{"formula": "Y3Mg2Pd3 (023) surface", "sg": "Cmcm, No. 63", "xc": "the study of adsorption in HSE06+D4 (starting from r²SCAN's structures)", "adsorption energy of CH3 by HSE06+D4 [eV]": -0.02}